Simulation summary

With LDA, we obtain for the cubic Sr-Au-Bi compound SrAuBi (110) surface [F4̄3m, no. 216] (film 10.0 angstroms in thickness) (remark: doubtful: it includes the strain energy of another functional's geometry) a surface energy of 0.85 J/m^2.
Calculations on the (001) face of monoclinic rubidium vanadium selenide (Rb₂VSe₅) [C2, no. 5] (film 4.9 angstroms in thickness) with r2SCAN+rVV10 (remark: not the ground state) yield a net spin moment of 0.12 Bohr magnetons per atom.
Calculations on BaH4O2Br2 [C2/c] with PBEsol yield a formation energy per atom of -1.55 eV atom⁻¹. Experiment gives it a formation enthalpy of -1366.1 kJ/mol (298 K).
With rVV10, we obtain for monoclinic tantalum telluride (Ta₂Te₃) [C2/m, no. 12] a density of states within about 0.2 eV of the Fermi energy of 0.446 states/eV per atom.
Calculations on a freestanding sheet of monoclinic Ge₄SSe₃ [P2₁/m, no. 11] (1L) with sX-LDA yield a computed smallest direct gap of 1.639 eV.
Calculations on neutral O in an interstitial position (Oᵢ) in tetragonal Ni-Cu compound NiCu₃ [P4/mmm, no. 123] (Ni-rich limit, 32-atom supercell) with r²SCAN yield a defect formation enthalpy ΔHf of 0.42 eV.
Calculations on Cl replacing Te (Cl_Te) (site 1 of 2) in hexagonal W₃Se₂Te₄ [P6̄m2, no. 187] (1/16 substitution) with r2SCAN+rVV10 yield a lattice parameter along the a axis of 3.432 Å, a lattice constant c of 21.54 Å, an average distance from the dopant site to its 3 nearest neighbors of 2.501 Å and a per-atom volume change ΔV/V0 of -1.120 %.
Calculations on the (110) surface of Ta2Mo3 [P4/mmm] (9.0 Å film) with r²SCAN yield a mean nearest-neighbor separation of 2.702 Å, a film thickness (nucleus to nucleus) of 6.796 Å and a minimum nearest-neighbour distance of 2.616 Å.
Calculations on the (100) face of tetragonal yttrium zinc rhodium germanide (YZnRhGe₂) [I4̄m2, no. 119] (film 8.0 angstroms in thickness) with rMS-RPBEl yield a density of states within about 0.2 eV of the Fermi energy of 0.452 states/eV per atom.
Calculations on Ba2SrMgSi2 [Pmc21] with HSE06 yield a computed bandgap energy of 0.50 eV.
Calculations on Sb replacing Bi (Sb_Bi) in rhombohedral BiAlO₃ (dopant: Sb, 12.5%) with HSE06 yield a computed largest spacing between adjacent energy levels near the Fermi level of 3.925 eV and a computed gap between the highest occupied and lowest unoccupied levels of 3.925 eV.
Calculations on the (100) surface of K2MgSnTe4 [I-42m] (12.8 Å film) with HSE06 yield a computed bandgap energy of 2.08 eV.
With r²SCAN, we obtain for the rhombohedral Ta-Mo compound TaMo₆ (112̄0) surface [R3̄, no. 148] (film 17.6 angstroms in thickness) a WF of 4.25 eV.
Calculations on Ge replacing S (Ge_S) in tetragonal Ga₂S₂Te [I4₁md, no. 109] (1/16 substitution) with r²SCAN yield a lattice constant c of 10.41 Å, an average distance from the dopant site to its 3 nearest neighbors of 2.393 Å and a per-atom volume change ΔV/V0 of 2.792 %.
With r²SCAN, we obtain for rhombohedral barium iron ruthenium oxide (Ba₃FeRuO₈) [R3m, no. 160] a D_calc of 5.521 g cm⁻³, a mean nearest-neighbor separation of 1.974 Å, a lattice parameter along the a axis of 5.762 Å, a lattice constant c of 21.87 Å, a mean bond length at the Fe site for 4-fold coordination of 1.784 Å and a mean bond length at the Ru site for 4-fold coordination of 1.782 Å.
Calculations on neutral P on the S site (P_S) in orthorhombic NaPdPS₄ [Fmmm, no. 69] (28 atoms per supercell, pure elements as reference) with MACE-MPA-0 (machine-learned potential) yield a defect formation enthalpy ΔHf of 1.64 eV.